First-principles data

According to isotropic Eliashberg theory in r2SCAN, MoB₃ in R-3m has an isotropic Eliashberg T_c of 0.9 K. At the DFT-r2SCAN level, CsNbWO₆ in Ima2 shows a maximum electromechanical coupling coefficient k_t² of 17.4 %, a maximum longitudinal piezoelectric strain coefficient of 37.1 pC/N, a highest longitudinal piezoelectric stress constant of 3.84 C/m2, a largest thin-film transverse piezoelectric coefficient e31,f of 5.41 C/m2, a g_33,max of 56.9 mV m/N and a maximum piezoelectric energy-harvesting FOM (e31,f)²/(ε_0ε_r) of 58.2 GPa. At the DFT-r2SCAN level, ScO(CO₂)(OH) in C2/m shows a magnetic moment of 0.00 μB/atom. According to DFT-HSE06, ordered InSe₀.₅S₀.₅ in R3m has a computed minimum direct energy gap of 1.37 eV.